lead metatantalate (PbTa2O6) (No. 123), uniaxial [001] strain of +0.75%
functional: r2SCAN0
calculated E_gap: 4.3 eV

Cd3BeMg2Te6 (No. 156)
functional: PBEsol
remark: doubtful
direction-averaged optical dielectric constant: 7.425
Tr(κL)/3 at room temperature: 2.877 W m⁻¹ K⁻¹
in-plane (⊥ c) lattice thermal conductivity at room temperature: 3.188 W m⁻¹ K⁻¹
c-axis lattice thermal conductivity at room temperature: 2.254 W m⁻¹ K⁻¹
lattice thermal conductivity (κxx + κyy + κzz)/3 at room temperature with one isotope per element: 2.928 W m⁻¹ K⁻¹
n∞ (orientational average): 2.725